Calculated properties

| Formula | Symmetry | System | Functional | Remark | Result |
|---|---|---|---|---|---|
| MgSnPSb | I212121 | - | HSE | - | calculated lowest direct band-gap energy E_dir 1.082 eV; harmonic average of the effective mass of holes over crystal directions 0.211 m_e |
| ZrIrCo4 | F-43m, #216 | +0.5% uniaxial deformation along [001] | HSE | - | density of states within about 0.2 eV of the Fermi energy 0.442 states/eV per atom; spin polarization ratio near the Fermi energy -8.14 %; largest atomic spin magnetic moment 2.156 μ_B |
| In3IrO6 | R-3, #148 | - | GW (G0W0 from r²SCAN) | - | calculated lowest direct band-gap energy E_dir 1.208 eV |
| CaReSb2 | P4/nmm, #129 | - | r²SCAN | - | density 8.032 g/cm³; mean nearest-neighbor separation 2.899 angstrom; a 4.228 angstrom; c 10.87 angstrom; average nearest-neighbor distance at the 4-coordinate Re site 2.691 angstrom |
| HgMnH6 | C2/m, #12 | - | SCAN+rVV10 | - | V/N 10.0 Å^3/atom |
| FeRh4ZnSn2 | P4/mmm, #123 | - | MACE-MPA-0 (machine-learned potential) | not the ground state; without LO-TO splitting | top zone-centre optical mode 209 cm⁻¹ |
| LiNdSe2 | R-3m, #166 | - | MS1 | - | net magnetization 0.75 μB per atom |
| Fe2CoMn3 | P2/m | at 8 GPa | BLYP | - | net magnetization 0.00 μB per atom |